{"compound": "HfTiN2", "space_group": "P4/mmm", "method": "DFT (PBEsol)", "V/N [Å^3/atom]": 10.5}